Computed values

With transition-state theory on rev-vdW-DF2//r2SCAN+rVV10, we obtain for bis(ethylcyclopentadienyl)ruthenium adsorbed on a full inhibitor layer of hexanethiol (bound by HexSH → C6H13S* + ½ H2; 5.7 per nm²) on bare Ru(0001) (1.57 nm² cell, gas at 10 Pa) (remark: not checked against measurements; with estimated vibrations) a lg θeq for molecular adsorption at 250 °C, with no reactions considered of -11.8. With transition-state theory on r2SCAN+rVV10, we obtain for 1,3-diisopropylimidazol-2-ylidene adsorbed on methylated a-SiO2 slab modeling SiOCH, bearing 2.8 Si-CH3 groups and 1.4 OH groups per nm² (surface cell area 1.45 nm², p = 10 Pa) (remark: not checked against measurements; one patch of a glass that a learned potential made; the slab may have a lower form) a lg θeq for molecular adsorption at 250 °C, with no reactions considered of -6.6. With transition-state theory on r2SCAN+rVV10, we obtain for tetrakis(dimethylamido)hafnium adsorbed on a full inhibitor layer of 1-hexyne (bound by BuCCH → C6H9* + ½ H2; 5.4 per nm²), less one molecule per cell, on bare W(110) (1.48 nm² cell, gas at 10 Pa) (remark: not checked against measurements; with estimated vibrations) a lg θeq for molecular adsorption at 250 °C, with no reactions considered of -10.4. Calculations on HfCl4 adsorbed on a full inhibitor layer of hexanethiol (bound by HexSH + OH* → C6H13S* + H2O; 4.2 per nm²), less one molecule per cell, on amorphous HfO2 with 6.7 OH/nm² (surface cell area 1.19 nm², p = 10 Pa) with transition-state theory on r2SCAN+rVV10 (remark: not checked against measurements; one patch of a glass that a learned potential made; with estimated vibrations) yield a lg θeq for molecular adsorption at 250 °C, with no reactions considered of 0.0. With transition-state theory on rev-vdW-DF2//r2SCAN+rVV10, we obtain for MoOCl4 adsorbed on a full inhibitor layer of trimethoxy(propyl)silane (bound by Si(nPr)(OMe)3 → SiC5H13O2* + CH2O* + ½ H2; 2.0 per nm²) on bare Mo(110) surface (surface cell area 1.54 nm², p = 10 Pa) (remark: not checked against measurements; with estimated vibrations) a lg θeq for molecular adsorption at 400 °C, with no reactions considered of 0.0. Calculations on bis(ethylbenzene)molybdenum adsorbed on a full inhibitor layer of 3-hexyne (bound by hexyne → C6H9* + ½ H2; 2.8 per nm²), less one molecule per cell, on clean TiN(100) surface (surface cell area 1.78 nm², p = 10 Pa) with transition-state theory on optB88-vdW//r2SCAN+rVV10 (remark: not checked against measurements; a structure isn't fully relaxed; with estimated vibrations) yield a lg θeq for molecular adsorption at 250 °C, with no reactions considered of -3.7. With transition-state theory on optB88-vdW//r2SCAN+rVV10, we obtain for tetrakis(dimethylamido)molybdenum adsorbed on (0001) surface of wurtzite CoO bearing 5.7 bridging OH groups per square nanometre, representing cobalt native oxide (surface cell area 1.40 nm², p = 10 Pa) (remark: not checked against measurements; an electron probably moves on adsorption; includes a rearrangement of the surface; this method nearly closes the oxide's gap) a lg θeq for molecular adsorption at 250 °C, with no reactions considered of 0.0. Calculations on dicarbonyl(cyclopentadienyl)(ethyl)ruthenium adsorbed on a full inhibitor layer of acetylacetone (enol) (bound by Hacac + NH2* → C5H7O2* + NH3; 3.4 per nm²) on non-crystalline Si3N4 with 4.3 surface NH2 and 4.3 surface NH per square nanometer (surface cell area 1.16 nm², p = 10 Pa) with transition-state theory on HSE06-D3(BJ)//r2SCAN+rVV10 (remark: not checked against measurements; one patch of a glass that a learned potential made; the slab has a lower form; with estimated vibrations) yield a lg θeq for molecular adsorption at 250 °C, with no reactions considered of -8.5.